First-principles data

harmonic transition-state theory on optB88-vdW//rev-vdW-DF2 predicts that Ti(HBr)NBr<sub>2</sub>* → TiNBr<sub>2</sub>* + HBr* on N/Ti-terminated TiN(100) (remark: the same calculation in rev-vdW-DF2 missed its lab check on barriers; a bond is so stretched that an adsorbate may be little more than its pieces; freeing the products takes more than this barrier; a reactant or product has no intact minimum) has a log10 of the forward rate coefficient in s⁻¹ at 200 °C of 12.1, a log10 of the forward rate coefficient in s⁻¹ at 300 °C of 12.1 and a log10 of the forward rate coefficient in s⁻¹ at 400 °C of 12.2.

harmonic transition-state theory on optB88-vdW//rev-vdW-DF2 predicts that the surface step CHCHC(CC)CHCHCC* + O* → CCHC(CC)CHCHCC* + OH* on the (0001) face of ruthenium (remark: the same calculation in rev-vdW-DF2 missed its lab check on barriers) has a log10 of the forward rate constant in s⁻¹ at 200 °C, per site at unit coverages of -0.6, a log10 of the forward rate constant in s⁻¹ at 300 °C, per site at unit coverages of 1.9, a log10 of the forward rate constant in s⁻¹ at 400 °C, per site at unit coverages of 3.6 and a log10 of the backward rate constant in site⁻¹ s⁻¹ at 300 °C and unit coverages of 5.1.

harmonic transition-state theory on RPBE//rev-vdW-DF2 gives the surface reaction MoOBr<sub>3</sub>_ads → MoBr<sub>3</sub>_ads + O_ads on Mo(110) with 8.0 × 10¹⁴ cm⁻² of preadsorbed O (periodic surface cell of 1.12 square nanometres) (remark: the layer rearranges into a higher form than its reference, and a lower one may exist; the barrier may be far too high, as the top wasn't joined to the reactant; no saddle, as the path falls straight to the products; may be too fast, as any rise to the separated fragments isn't counted) a log10 of the forward rate coefficient in s⁻¹ at 200 °C of 6.4, a log10 of the forward rate coefficient in s⁻¹ at 300 °C of 7.4 and a log10 of the forward rate coefficient in s⁻¹ at 400 °C of 8.1.

harmonic transition-state theory on RPBE//rev-vdW-DF2 predicts that the surface step CH<sub>3</sub>CH<sub>2</sub>C(O)CHCHCHCH* + O* → CH<sub>3</sub>CHC(O)CHCHCHCH* + OH* on the (111) face of rhodium (remark: the barrier may be too low, as DFT didn't follow the whole path) has a log10 of the forward rate constant in s⁻¹ at 200 °C, per site at unit coverages of 4.0, a log10 of the forward rate constant in s⁻¹ at 300 °C, per site at unit coverages of 5.5, a log10 of the forward rate constant in s⁻¹ at 400 °C, per site at unit coverages of 6.6 and a log10 of the backward rate constant in site⁻¹ s⁻¹ at 300 °C and unit coverages of 7.0.

harmonic transition-state theory on r2SCAN+rVV10//rev-vdW-DF2 gives the reaction tmeda* → CH3N(CH2)CH2CH2N(CH3)CH3* + H* on Si-terminated CoSi2(111) (tmeda: tetramethylethylenediamine) (remark: the same calculation in rev-vdW-DF2 missed its lab check on barriers) a log10 of the forward rate coefficient in s⁻¹ at 200 °C of 2.9, a log10 of the forward rate coefficient in s⁻¹ at 300 °C of 4.6, a log10 of the forward rate coefficient in s⁻¹ at 400 °C of 5.7, a log10 of the backward rate constant in site⁻¹ s⁻¹ at 300 °C and unit coverages of 4.8 and a log10 of the reactive sticking probability at 300 °C of 0.0.

harmonic transition-state theory on optB88-vdW//rev-vdW-DF2 gives AlH(CH<sub>3</sub>)<sub>2</sub>Cl(a) + Cu(a) → AlH(CH<sub>3</sub>)Cl(a) + Cu(CH<sub>3</sub>)(a) on θ-CuAl<sub>2</sub>(001) (Al-terminated) (remark: the same calculation in rev-vdW-DF2 missed its lab check on barriers; an adsorbate has partly split; the surface itself rearranges; further bonds break past the saddle) a log10 of the forward rate constant in s⁻¹ at 200 °C, per site at unit coverages of 1.8, a log10 of the forward rate constant in s⁻¹ at 300 °C, per site at unit coverages of 3.5 and a log10 of the forward rate constant in s⁻¹ at 400 °C, per site at unit coverages of 4.7.

harmonic transition-state theory on RPBE//rev-vdW-DF2 gives the conversion of adsorbed ScCl<sub>3</sub> and adsorbed AlH<sub>2</sub> into adsorbed AlH<sub>2</sub>Cl and adsorbed ScCl<sub>2</sub> on Al/Sc-terminated Al<sub>3</sub>Sc(111) (remark: the saddle is only one stage's, and another may be higher; DFT didn't follow the whole path) a log10 of the forward rate constant in s⁻¹ at 200 °C, per site at unit coverages of 4.6, a log10 of the forward rate constant in s⁻¹ at 300 °C, per site at unit coverages of 6.2, a log10 of the forward rate constant in s⁻¹ at 400 °C, per site at unit coverages of 7.2 and a log10 of the backward rate constant in site⁻¹ s⁻¹ at 300 °C and unit coverages of 13.1.

harmonic transition-state theory on RPBE//rev-vdW-DF2 predicts that the CH<sub>2</sub>C(C)CH_ads → CH<sub>2</sub>CC_ads + CH_ads step on the Ru/Si-terminated surface of CsCl-type RuSi(110) has a log10 of the forward rate coefficient in s⁻¹ at 200 °C of 6.5, a log10 of the forward rate coefficient in s⁻¹ at 300 °C of 7.8, a log10 of the forward rate coefficient in s⁻¹ at 400 °C of 8.8 and a log10 of the backward rate constant in site⁻¹ s⁻¹ at 300 °C and unit coverages of 6.4.